Computed values

NpPd2Sb in P2_1/m, #11; r²SCAN+rVV10; calculated band gap 0.0 eV
Nb3P4 in R-3m, #166; r²SCAN+rVV10; calculated band gap 0.0 eV
Sr4CaO5 in I4/m, #87; HSE; calculated band gap 4.9 eV
Ru2SiO7 in P2_1, #4; r²SCAN+rVV10; calculated band gap 0.5 eV
Zn4In2O6(O2) in P2/m, #10; r²SCAN; calculated band gap 1.3 eV
Mo2CoNiPt3 in P6_3/mmc, #194; r²SCAN; calculated band gap 0.0 eV